## monoclinic ordered Sn0.75Ge0.25O (space group Cm)
DFT (LDA) results
calculated E_gap: 1.31 eV

## SnSiC2 (space group P-6m2), on the lattice of GeSiC2
DFT (r2SCAN) results
calculated E_gap: 0.15 eV

## hexagonal CdSiO2 (space group P-6m2)
rev-vdW-DF2 results
calculated E_gap: 0.00 eV

## B2 PtZr
DFT (PBEsol) results
calculated E_gap: 0.00 eV
lab value: PtZr (A3): band gap = 0 eV (a metal, no gap)

## trigonal ordered WSe1.5Te0.5 (space group P-3m1)
HSE06@PBE results
calculated E_gap: 1.08 eV

## GeSSe, two-dimensional (2D) nanosheet, on the lattice of SnSSe
DFT (LDA) results
calculated E_gap: 0.38 eV

## ScIn3N4 (space group P3m1), +1.6% biaxial strain in the (0001) plane
DFT (PBEsol) results
calculated E_gap: 0.56 eV

## HfZrTi2O8 (space group Pmmm), +1% biaxial strain in the (001) plane
HSEsol results
calculated E_gap: 3.25 eV